Calculated properties

| Crystal | Case | Theory | Remark | Result |
|---|---|---|---|---|
| homogeneous gas reaction in which SiCl4 and SiH2I2 swap ligands to yield SiCl3I and SiH2ClI | - | r2SCAN-D4//ωB97X-D3(BJ) | not checked against measurements | enthalpy of activation at 298 K (singlet pathway, from separated reactants) 177.1 kJ/mol |
| gas-phase reaction Pb(OtBu)2 → Pb(OH)(OtBu) + Me2C=CH2 | - | ωB97M(2)//PBE0-D3(BJ) | not checked against measurements | single-step enthalpy barrier at 298 K 241.0 kJ/mol |
| the gas-phase reaction Zn(nBu)Cl → ZnHCl + C4H8 | C4H8: 1-butene | PBE0-D3(BJ) | not checked against measurements | single-step enthalpy barrier at 298 K 198.5 kJ/mol; one-step activation entropy at 298 K and 1 bar -13 J/(mol K) |
| the gas-phase reaction Te(NMe2)2 + NH3 → Te(NH2)(NMe2) + HNMe2 | - | r2SCAN-D4//PBE0-D3(BJ) | not checked against measurements; the barrier from the reactants' complex may be much higher | single-step enthalpy barrier at 298 K from separated reactants 55.1 kJ/mol |